DFT (LDA) gives monoclinic zirconium germanate (space group P2_1/c) a hole mass (harmonic mean over directions) of 1.896 m_e.

LAK predicts that ZrNbFe4 (space group F-43m) (remark: doubtful: it includes the strain energy of another functional's geometry) has a formation energy of 0.07 eV per atom.

PBEsol0 gives La5LuO9 (space group Cm) a calculated band gap of 6.05 eV.

DFT-PBE predicts that tetragonal PbSiC2 (space group I-42d) has an elastic constant C33 of 236.9 GPa, an elastic constant C44 of 143.9 GPa, a Poisson's ratio (Hill average) of 0.198, a longitudinal speed of sound in a polycrystal of 6.114 km/s, a transverse speed of sound in a polycrystal of 3.753 km/s and an elastic Debye temperature of 511.5 K.

DFT-r2SCAN predicts that tetragonal Tl2Pb2CuO6 (space group I4/mmm) (pressurized to 7.5 GPa) has a density of states within about 0.4 eV of the Fermi level of 0.112 states/eV per atom.

DFT-r2SCAN predicts that tetragonal YTOS (space group I4/mmm) (pressurized to 12 GPa) has a volume of 13.9 Å³ per atom.

DFT-PBE predicts that tetragonal Sr2TiZrO6 (space group P4mm) (remark: doubtful: it includes the strain energy of another functional's geometry) has a formation energy of -3.16 eV per atom.

DFT-r2SCAN predicts that trigonal ordered Cd0.8Hg0.2Se (space group P3m1) ((0001) biaxial strain, ε∥ = +2.4%, ε⊥ = 0) has an energy relative to the unstrained cell of 10.65 meV/atom and a mean in-plane stress, positive in tension of 2.525 GPa.

DFT-PBE predicts that rhombohedral CoFe (space group R-3m) has a density of 8.398 g/cm³, a mean distance to the nearest neighbour of 2.512 Å, a lattice constant a of 2.532 Å, a lattice constant c of 12.26 Å and a mean distance from the Co site to its 12 nearest neighbours of 2.522 Å. In experiments on CoFe (wairauite, Pm-3m), the density is 8.2 g/cm³.

GW (G0W0@PBE) gives tetragonal ordered CdTe0.5S0.5 (space group P-4m2) a calculated smallest direct gap of 0.976 eV.

DFT-PBEsol predicts that orthorhombic GdCoNi4 (space group Cmmm) (+1.5% [100] uniaxial strain) has a density of states within about 0.2 eV of the Fermi level of 1.210 states/eV per atom, a spin polarisation near the Fermi level of -54.25 %, a largest spin moment on one atom of 6.718 μB, an energy relative to the unstrained cell of 1.641 meV/atom and a uniaxial stress, positive in tension of 2.641 GPa.

vdW-DF-cx predicts that HgNSe3 (space group C2/m) has a volume of 21.9 Å³ per atom.

DFT-PBEsol gives monoclinic AgCu7O4 (space group P2/m) ((010) biaxial strain, ε∥ = +1.5%, ε⊥ = 0) a mean distance to the nearest neighbour of 1.873 Å, a shortest distance from Cu to its first shell of neighbours of 1.836 Å and a longest distance from Cu to its first shell of neighbours of 1.871 Å.

DFT-PBEsol predicts that monoclinic heptascandium decachloride (space group C2/m) (under biaxial strain of -1% in the (001) plane) has a longest distance from Sc to its first shell of neighbours of 2.655 Å and a strain normal to the (001) plane of 0.684 %.

DFT-PBEsol predicts that trigonal BeZn3Te4 (space group P3m1) has a calculated smallest direct gap of 1.552 eV.

PBE0@PBE predicts that cubic perovskite lanthanum aluminate (sheared by +1.5% between the [110] and [001] axes) has a calculated band gap of 5.77 eV. In the lab, unstrained LaAlO3 (amorphous) shows a band gap of 5.6 eV.